DFT results

TaFeNiAl in F-43m, same cell size and shape as TaFeIrAl by DFT-PBEsol -> electronic DOS in a window of about ±0.2 eV centered on the Fermi energy 0.771 states/eV per atom, average v<sub>F</sub> 2.351 10⁵ m/s, degree of spin polarisation around E<sub>F</sub> 6.51 %, maximum local spin moment 1.129 Bohr magnetons
trigonal ordered TiS$_{0.5}$Se$_{0.5}$Te in No. 156, -3.6% biaxial strain in (0001), no Poisson relaxation by rVV10 -> electronic DOS in a window of about ±0.2 eV centered on the Fermi energy 0.504 states/eV per atom, E(ε) − E(0) 24.89 meV atom⁻¹, average in-plane normal stress (+ tensile, − compressive) -4.714 GPa
PbSi3C3Sn in Pm, on the lattice of GeSi3C3Sn by HLE17 -> electronic DOS in a window of about ±0.2 eV centered on the Fermi energy 0.181 states/eV per atom
ScNb<sub>2</sub>B<sub>6</sub> in P6/mmm by hybrid DFT (HSE06) -> electronic DOS in a window of about ±0.2 eV centered on the Fermi energy 0.180 states/eV per atom, isotropic shear modulus μ (Hill approximation) 247.1 GPa, isotropic Young's modulus in the Voigt–Reuss–Hill (VRH) scheme 570.7 GPa, elastic stiffness c11 631.5 GPa, elastic stiffness c12 84.15 GPa, elastic stiffness c13 148.0 GPa
Ag<sub>2</sub>Rh<sub>3</sub>Zn in P4/mmm by r2SCAN+SOC -> electronic DOS in a window of about ±0.2 eV centered on the Fermi energy 1.110 states/eV per atom, maximum local spin moment 0.956 Bohr magnetons, highest atom-resolved orbital moment m<sub>L</sub> in absolute value 0.100 Bohr magnetons
In<sub>2</sub>Al<sub>2</sub>N<sub>3</sub>Sb in Pm, +3% biaxial (100) strain at constant perpendicular cell length by hybrid DFT (HSE06) -> electronic DOS in a window of about ±0.2 eV centered on the Fermi energy 0.080 states/eV per atom, E(ε) − E(0) 22.30 meV atom⁻¹, average in-plane normal stress (+ tensile, − compressive) 6.776 GPa
W<sub>3</sub>Cu<sub>2</sub>Al<sub>3</sub> in P3m1 by DFT-PBEsol -> electronic DOS in a window of about ±0.2 eV centered on the Fermi energy 0.587 states/eV per atom, isotropic shear modulus μ (Hill approximation) 48.40 GPa, isotropic Young's modulus in the Voigt–Reuss–Hill (VRH) scheme 131.7 GPa, elastic stiffness c11 243.2 GPa, elastic stiffness c12 179.8 GPa, elastic stiffness c13 67.17 GPa
Sc3Si in P63/mmc by PBEsol+SOC -> electronic DOS in a window of about ±0.2 eV centered on the Fermi energy 1.534 states/eV per atom